## Ag4AuSn in No. 5
MACE-MPA-0 (machine-learned potential) results
shear modulus (Hill average): 19.13 GPa
Young's modulus (Hill average): 52.75 GPa
highest zone-centre vibration of the computed cell: 133.3 cm⁻¹
energy of mixing from Au5Sn and Ag5Sn in the R32 structure: -25.92 meV/atom
Poisson's ratio (Hill average): 0.378
longitudinal speed of sound in a polycrystal: 2.992 km/s

## Cu2ZnSiSTe3 in Cm
PET-MAD-S 1.6 (machine-learned potential) results
shear modulus (Hill average): 27.80 GPa
Young's modulus (Hill average): 72.21 GPa
Poisson's ratio (Hill average): 0.299
longitudinal speed of sound in a polycrystal: 4.217 km/s
transverse speed of sound in a polycrystal: 2.259 km/s
elastic Debye temperature: 259.6 K

## Zn6S5Te in Cm
PET-OMat-S (machine-learned potential) results
shear modulus (Hill average): 29.57 GPa
Young's modulus (Hill average): 76.54 GPa
Poisson's ratio (Hill average): 0.294
longitudinal speed of sound in a polycrystal: 4.829 km/s
transverse speed of sound in a polycrystal: 2.608 km/s
elastic Debye temperature: 311.0 K

## Zr3AuZn2 in No. 123
MACE-MPA-0 (machine-learned potential) results
shear modulus (Hill average): 29.02 GPa
Young's modulus (Hill average): 79.61 GPa
elastic constant C11: 123.0 GPa
elastic constant C12: 95.54 GPa
elastic constant C13: 99.91 GPa
elastic constant C33: 103.6 GPa

## Mg3SSe2 in No. 156
MACE-MPA-0 (machine-learned potential) results
shear modulus (Hill average): 17.48 GPa
Young's modulus (Hill average): 46.85 GPa
elastic constant C11: 73.93 GPa
elastic constant C12: 41.55 GPa
elastic constant C13: 33.87 GPa
elastic constant C33: 73.83 GPa

## B2PAs in No. 122
r2SCAN results
shear modulus (Hill average): 155.4 GPa
Young's modulus (Hill average): 350.2 GPa
elastic constant C11: 326.3 GPa
elastic constant C12: 70.70 GPa
elastic constant C13: 72.10 GPa

## HfNb2CN2 in No. 71
PBEsol results
remark: doubtful: two programs disagree under PBEsol
shear modulus (Hill average): 145.4 GPa
Young's modulus (Hill average): 375.0 GPa

## AlGaAsSb in No. 160
PET-OMAD-S (machine-learned potential) results
shear modulus (Hill average): 30.98 GPa
Young's modulus (Hill average): 78.13 GPa
elastic constant C11: 98.03 GPa
elastic constant C12: 30.91 GPa
elastic constant C13: 30.62 GPa
elastic constant C33: 110.4 GPa

## antiperovskite Sr3NSb in No. 221
PET-OMAD-S (machine-learned potential) results
shear modulus (Hill average): 44.01 GPa
Young's modulus (Hill average): 102.2 GPa
elastic constant C11: 114.3 GPa
elastic constant C12: 18.32 GPa
elastic constant C44: 41.52 GPa
Poisson's ratio (Hill average): 0.162

## RhCuGa2 in No. 119
PET-OMat-S (machine-learned potential) results
shear modulus (Hill average): 37.48 GPa
Young's modulus (Hill average): 103.1 GPa
elastic constant C11: 187.6 GPa
elastic constant C12: 174.8 GPa
elastic constant C13: 82.93 GPa
elastic constant C33: 202.9 GPa

## SrLaS2F in No. 129
PET-MAD-S 1.6 (machine-learned potential) results
remark: doubtful: the cell is unstable against strain in DFT
shear modulus (Hill average): 19.27 GPa
Young's modulus (Hill average): 51.86 GPa
elastic constant C11: 107.5 GPa
elastic constant C12: 37.61 GPa
elastic constant C13: 34.78 GPa
elastic constant C33: 81.11 GPa

## PdAuIn2 in P-3m1
PET-OMat-S (machine-learned potential) results
shear modulus (Hill average): 12.76 GPa
Young's modulus (Hill average): 36.10 GPa
elastic constant C11: 74.15 GPa
elastic constant C12: 67.34 GPa
elastic constant C13: 55.94 GPa
elastic constant C33: 150.9 GPa

## La2AgPt5Al4 in No. 65
PET-OMat-S (machine-learned potential) results
shear modulus (Hill average): 59.63 GPa
Young's modulus (Hill average): 154.8 GPa
highest zone-centre vibration of the computed cell: 368.9 cm⁻¹
energy of mixing from LaAg3Al2 and LaPt3Al2 in the P6/mmm structure: 0.537 meV/atom
Poisson's ratio (Hill average): 0.298
longitudinal speed of sound in a polycrystal: 4.378 km/s

## CuAuZnGeS4 in I-4
PBEsol results
shear modulus (Hill average): 24.85 GPa
Young's modulus (Hill average): 67.70 GPa
elastic constant C11: 105.1 GPa
elastic constant C12: 68.41 GPa
elastic constant C13: 70.91 GPa
elastic constant C33: 107.1 GPa

## NaInP2Se3S3 in P1
PET-OMat-S+D3(BJ) (machine-learned potential) results
shear modulus (Hill average): 14.57 GPa
Young's modulus (Hill average): 36.34 GPa
Poisson's ratio (Hill average): 0.247

## ScNbRu4 in No. 216
PET-OMat-S (machine-learned potential) results
shear modulus (Hill average): 65.40 GPa
Young's modulus (Hill average): 178.5 GPa
elastic constant C11: 268.6 GPa
elastic constant C12: 196.4 GPa
elastic constant C44: 97.31 GPa
Poisson's ratio (Hill average): 0.365

## Ga2STe2 in No. 44
r2SCAN results
shear modulus (Hill average): 18.68 GPa
Young's modulus (Hill average): 45.24 GPa
Poisson's ratio (Hill average): 0.211
longitudinal speed of sound in a polycrystal: 3.240 km/s
transverse speed of sound in a polycrystal: 1.961 km/s

## Cd5SSe2Te2 in No. 160
PET-MAD-S 1.6 (machine-learned potential) results
shear modulus (Hill average): 27.42 GPa
Young's modulus (Hill average): 71.32 GPa
Poisson's ratio (Hill average): 0.300
longitudinal speed of sound in a polycrystal: 3.740 km/s
transverse speed of sound in a polycrystal: 1.997 km/s
elastic Debye temperature: 229.2 K

## RbCa2TaO5 in No. 71
PBEsol results
shear modulus (Hill average): 61.76 GPa
Young's modulus (Hill average): 157.7 GPa
Poisson's ratio (Hill average): 0.277
longitudinal speed of sound in a polycrystal: 6.073 km/s
transverse speed of sound in a polycrystal: 3.373 km/s

## Al2WO6 in No. 162
PET-OMat-S (machine-learned potential) results
shear modulus (Hill average): 163.9 GPa
Young's modulus (Hill average): 400.2 GPa
elastic constant C11: 433.3 GPa
elastic constant C12: 134.1 GPa
elastic constant C13: 152.7 GPa
elastic constant C33: 406.1 GPa

## Ti2Pt2InBi in No. 122
PET-MAD-S 1.6+D3(BJ) (machine-learned potential) results
shear modulus (Hill average): 47.07 GPa
Young's modulus (Hill average): 126.0 GPa
elastic constant C11: 186.9 GPa
elastic constant C12: 105.2 GPa
elastic constant C13: 100.7 GPa
elastic constant C33: 183.5 GPa

## Sc3Pd2Au in No. 123
MACE-MPA-0 (machine-learned potential) results
shear modulus (Hill average): 33.45 GPa
Young's modulus (Hill average): 89.47 GPa
elastic constant C11: 127.6 GPa
elastic constant C12: 74.42 GPa
elastic constant C13: 75.21 GPa
elastic constant C33: 121.2 GPa

## LiSr2AgO4 in No. 123
SG4 results
shear modulus (Hill average): 50.15 GPa
Young's modulus (Hill average): 127.5 GPa
elastic constant C11: 233.4 GPa
elastic constant C12: 48.07 GPa
elastic constant C13: 31.33 GPa

## LuInP2O8 in I-4m2
PBEsol results
shear modulus (Hill average): 67.12 GPa
Young's modulus (Hill average): 175.6 GPa
highest zone-centre vibration of the computed cell: 1042 cm⁻¹
energy of mixing from LuPO4 and InPO4 in the I41/amd structure: 0.417 meV/atom
Poisson's ratio (Hill average): 0.308
longitudinal speed of sound in a polycrystal: 6.409 km/s

## CdMgZn2Te4 in No. 82
PET-OMat-S (machine-learned potential) results
shear modulus (Hill average): 17.07 GPa
Young's modulus (Hill average): 44.51 GPa
elastic constant C11: 52.84 GPa
elastic constant C12: 30.96 GPa
elastic constant C13: 30.44 GPa
elastic constant C33: 50.67 GPa

## TaNb5N6 in No. 189
PET-OMat-S (machine-learned potential) results
shear modulus (Hill average): 176.9 GPa
Young's modulus (Hill average): 450.0 GPa
highest zone-centre vibration of the computed cell: 643.2 cm⁻¹
energy of mixing from NbN and TaN in the P63/mmc structure: -4.770 meV/atom
Poisson's ratio (Hill average): 0.272
longitudinal speed of sound in a polycrystal: 7.805 km/s

## Ta2Li in No. 11
MACE-MPA-0 (machine-learned potential) results
shear modulus (Hill average): 30.74 GPa
Young's modulus (Hill average): 78.70 GPa
Poisson's ratio (Hill average): 0.280
longitudinal speed of sound in a polycrystal: 2.946 km/s
transverse speed of sound in a polycrystal: 1.628 km/s
elastic Debye temperature: 207.6 K

## Au3Rh in No. 221
PET-OMat-S (machine-learned potential) results
shear modulus (Hill average): 22.10 GPa
Young's modulus (Hill average): 63.26 GPa
elastic constant C11: 164.4 GPa
elastic constant C12: 147.9 GPa
elastic constant C44: 41.66 GPa
Poisson's ratio (Hill average): 0.431

## ZnSnBr6 in No. 148
PET-MAD-S 1.6+D3(BJ) (machine-learned potential) results
shear modulus (Hill average): 18.32 GPa
Young's modulus (Hill average): 46.48 GPa
elastic constant C11: 53.21 GPa
elastic constant C12: 17.58 GPa
elastic constant C13: 23.18 GPa
elastic constant C33: 71.29 GPa

## Al2HF5 in No. 5
PET-OMAD-S (machine-learned potential) results
shear modulus (Hill average): 54.89 GPa
Young's modulus (Hill average): 114.6 GPa
highest zone-centre vibration of the computed cell: 1769 cm⁻¹
energy of mixing from AlH3 and AlF3 in the R-3c structure: 15.49 meV/atom
Poisson's ratio (Hill average): 0.044
longitudinal speed of sound in a polycrystal: 6.340 km/s

## CsAg2RhF6 in No. 148
LDA results
shear modulus (Hill average): 9.99 GPa
Young's modulus (Hill average): 27.99 GPa
elastic constant C11: 95.11 GPa
elastic constant C12: 77.28 GPa
elastic constant C13: 40.68 GPa

## BaSr3Ca4Sn4 in Pm
PBEsol results
shear modulus (Hill average): 20.07 GPa
Young's modulus (Hill average): 49.66 GPa
highest zone-centre vibration of the computed cell: 183.6 cm⁻¹
energy of mixing from BaCaSn and SrCaSn in the Pnma structure: 2.220 meV/atom
Poisson's ratio (Hill average): 0.237
longitudinal speed of sound in a polycrystal: 3.744 km/s